{"compound": "Mg2Cd3S2Se3", "space_group": "Cm, monoclinic", "method": "DFT-r2SCAN", "calculated largest spacing between adjacent energy levels near the Fermi level [eV]": 1.709, "calculated E_LUMO − E_HOMO [eV]": 1.709}